compound	symmetry	system	method	E_surf [J/m^2]
Co1 Ni1 Si2	Pmn2₁	(100) slab, thickness t = 4.7 Å	PBEsol	2.28
Ag1 Al1	R3̄m	(112̄0) slab, thickness t = 7.4 Å	PBE	0.80